Computed values

According to r²SCAN, the O atom (of those within 4 Å) whose 1s level changes most at an O vacancy (charge 0) in amorphous InGaZnO4 of low density (5.24 g/cm³) (remark: such values missed their lab check; a learned potential made the glass; some sites aren't minima in HSE06; some sites include a lasting rearrangement of the glass) has a 32-site mean of the magnitude of C_Q = eQV_zz/h for O-17 of 4.06 MHz, a min abs(C_Q) of ¹⁷O over 32 sites of 1.10 MHz, a ¹⁷O C_Q magnitude (max of 32 sites) of 6.16 MHz, a 1σ spread in the magnitude of C_Q(¹⁷O) across 32 sites of 1.50 MHz, an absolute value of C_Q(¹⁷O), averaged over the 4 sites with 1 Ga + 2 Zn coordination of 5.43 MHz and an absolute value of C_Q(¹⁷O), averaged over the 3 sites with 1 Ga + 3 Zn coordination of 2.39 MHz.